DFT results

When GaInSb2 (#156) is calculated with PBE, the softest optical mode frequency at q = 0 (negative if unstable) is 33.40 cm-1.

When delta-WN is calculated with PBE+SOC, the electronic density of states near the Fermi level (within about 0.2 eV) is 0.541 states/eV per atom and the Fermi-surface average of v_F is 6.479 10⁵ m/s.

When InSi2VO8 (#119) is calculated with PBEsol, the hole effective mass (harmonic mean over directions) is 2.125 mₑ.

When 4H-SiC (P63mc) (-1% biaxial strain in the (0001) plane) is calculated with WC, the CBM effective mass is 0.35 mₑ. In experiments on unstrained SiC (4H, P63mc), the electron mass is 0.36 m_e (conductivity).

We ran PBE on Cd2TiO4 (Pbam) (on the lattice of Cd2SnO4) and found that its softest optical mode frequency at q = 0 (negative if unstable) is -245.3 cm-1.

When a sheet of Mo4Se7S (-1% biaxial strain in its plane) is calculated with PW91 (remark: doubtful), the E_vac − E_VBM is 5.28 eV.

When Sn5Ge3O8 (#44) (under biaxial strain of +2.25% in the (001) plane, other dimensions fixed) is calculated with r2SCAN+rVV10, the CBM effective mass is 0.28 mₑ.

We ran LDA on Zn2LiNa3S4 (#44) and found that its CBM effective mass is 0.22 mₑ.